Calculated properties

Compound  Space group  Theory  Bulk modulus [GPa]
LiBa3CeMgCd4As7  R3m  r²SCAN  52